Computed values

Calculations on the (110) surface of Pd2NiTe2 [Ibam] (10.9 Å thin film) with BEEF-vdW (remark: doubtful: it includes the strain energy of another functional's geometry) yield a γ_surf of 0.7 J/m2.
With HSE06, we obtain for the (110) surface of lanthanum dititanate (La2Ti2O7) [C2/m] (17.3 Å thin film) a calculated smallest valence-to-conduction band gap at the same k-point of 5.477 eV. Experiment gives bulk La2Ti2O7 (monoclinic perovskite, P21) a band gap of 3.8 eV.
With SOGGA11, we obtain for a neutral Ge antisite on the Pd site (site 2 of 5) in Pd12Ag3Ge [P4/mmm] (32-atom host supercell, chemical potentials taken from the elemental phases) (remark: doubtful: it includes the strain energy of another functional's geometry) an energy of formation of -0.8 eV.
With r²SCAN+D3(BJ)-ATM, we obtain for the (11-20) surface of SrMg5P4 [P-3m1] (8.4 Å thin film) an EA of 2.7 eV.
Calculations on an Au-on-Hg substitution (site 2 of 2) in BeHg3Te4 [I-42m] (on 1 of 12 sublattice sites) with TASK yield a calculated widest gap in the density of states around EF of 0.601 eV and a calculated occupied-unoccupied gap of 0.000 eV.
With v2-sregTM, we obtain for SrCaSi4 [I-4m2] a DOS within ~0.2 eV of EF of 0.271 states/eV per atom.
Calculations on In3Bi3Te5Se [Cm] with r2SCAN yield a CBM effective mass of 0.23 m_e.
Calculations on the (001) surface of Zr3NbN3 [Cmcm] (9.2 Å thin film) with HSE06 yield a WF of 2.9 eV.
With WC, we obtain for CsO4I [I4_1/amd] (remark: doubtful: it includes the strain energy of another functional's geometry) a formation energy of -0.6 eV per atom.
With HSE06, we obtain for the (11-20) surface of ordered BaS0.25Se0.75 [R-3m] (4.6 Å thin film) a mean distance to the closest neighbouring atom of 3.019 angstrom, a vertical distance between the film's topmost and bottommost nuclei of 2.146 angstrom and a minimum atomic pair distance r_min of 2.932 angstrom.
With BEEF-vdW, we obtain for the (100) surface of MnAu3 [I4/mmm] (4.0 Å thin film) a calculated E_gap of 0.0 eV.
With r2SCAN, we obtain for Au substituting for Pd in PtPdNi3 [C2/m] (1 in 6) a lattice parameter along the a axis of 8.472 angstrom, a cell length b of 2.659 angstrom, a c-axis lattice parameter of 11.44 angstrom, a ⟨d⟩ from the doped site to its 12 NNs of 2.714 angstrom and a change in cell volume per atom of 0.693 %.
With PBEsol, we obtain for chalcopyrite MgSnAs2 a formation energy of -0.3 eV per atom.
Calculations on a vanadium-on-Hf substitution in t-hafnium oxide (25% V-doped) with vdW-DF-cx (remark: doubtful) yield a calculated widest gap in the density of states around EF of 2.340 eV. In the lab, undoped HfO2 (monoclinic, P21/c) shows a band gap of 5.8 eV.
Calculations on a Sn-on-As substitution in a sheet of MnAsS4 (on 1 of 6 sublattice sites) with PBEsol yield a DOS within ~0.4 eV of EF of 0.255 states/eV per atom, a spin polarization P close to the Fermi level of -54.70 %, a total magnetic moment per cell of 13.02 μB and a maximum local spin moment of 2.361 μB.
With PBEsol, we obtain for RhCu2 [P-3m1] a DOS within ~0.4 eV of EF of 0.776 states/eV per atom.
With r2SCAN, we obtain for BiSb2As5Te6 [Pm] a cell volume per atom of 30 A^3/atom.
Calculations on CaMg2Hf9N3 [P-3m1] with AM05 (remark: doubtful: it includes the strain energy of another functional's geometry) yield a formation energy of -0.6 eV per atom.
With PBEsol+DMFT, we obtain for MgFe3C [Pm-3m] a highest long-lived on-site d-electron moment in the paramagnetic (PM) phase of 1.016 μB, a largest unscreened (instantaneous) d-shell local moment of 1.943 μB and a quasi-particle mass in units of the bare band mass of 2.786.
Calculations on BaRh2B2 [I4/mmm] with optB88-vdW yield a DOS within ~0.4 eV of EF of 0.275 states/eV per atom.
Calculations on YLuNi2In4 [Amm2] with MACE-MPA-0 (machine-learned potential) yield an isotropic aggregate VS of 1.944 km s⁻¹ and a θD from the mean sound velocity of 236.5 K.
Calculations on the (10-10) surface of Mg3La3Pt2Pd [P-62m] (6.6 Å thin film) with PET-MAD-S 1.6 (machine-learned potential) yield a γ_surf of 1.1 J/m2.
Calculations on KGeF3 [P21/m] with PBEsol yield a θD from the mean sound velocity of 202.8 K.
With HSEsol, we obtain for the (010) surface of LiMgInO3 [Imm2] (6.4 Å thin film) a calculated smallest valence-to-conduction band gap at the same k-point of 3.636 eV.